Calculated properties

compound, system, theory, remark, result
bare TiN(100), "reaction [C5H7O2]* + Ru(EtCp)(dmpd) → dmpd* + [C5H7O2]Ru(EtCp)* (Ru(EtCp)(dmpd) = (2,4-dimethylpentadienyl)(ethylcyclopentadienyl)ruthenium) at a full inhibitor layer of acetylacetone (enol) (bound by Hacac → C5H7O2* + ½ H2; 3.4 per nm²), 1.78 nm² cell", r2SCAN+rVV10, "not checked against measurements; from a constrained structure, not a true saddle; its electronic state is in doubt", ΔE‡ (from the adsorbed state) 6.56 eV
a shorted capacitor of polar (Pca21) Hf0.5Zr0.5O2 (001) between Si-ended CoSi2(001) electrodes, "8 cation planes thick, ordered alloy, fluorite-type CoSi2 strained to fit the film, abrupt single-domain model, polarization counted from cubic fluorite, with 1 O removed for each outermost cation at its top interface", LDA on r2SCAN+rVV10 geometries, "not checked against measurements; the electrode is strained by up to 5.1%; such voltages were far off in lab checks, mostly with the wrong sign", "built-in voltage Vbi (top minus bottom electron barrier, D = 0) -0.39 V"